Calculated properties

| Crystal | Symmetry | Functional | Remark | Result |
|---|---|---|---|---|
| Au3AgBr4 | P222, No. 16 | vdW-DF-cx | - | magnetic moment 0.00 μB per atom |
| monoclinic Ti2Sm2O7 | - | r2SCAN meta-GGA | without LO-TO splitting | highest zone-center phonon 816 cm⁻¹ |
| Al3Au3OsFe | P4mm, No. 99 | r2SCAN meta-GGA | - | density 12.88 g/cm³; cohesive energy 4.52 eV/atom; states at Fermi level 0.362 per eV per atom |
| Cd2CaAs2 | P-3m1, No. 164 | HSE06 hybrid DFT | - | theoretical least direct gap 1.02 eV |